Calculated properties

compound & space group & system & theory & E$_{vac}$ − E$_F$ [eV] \\
\hline
MnPt5 & C2/m & (110) surface, ending in half a plane of Mn over Pt & r2SCAN & 4.72 \\
Ba$_7$Al$_4$Ge$_9$ & Fmm2, #42 & (010) facet, half a plane of Ba termination above Ge & r2SCAN & 2.45 \\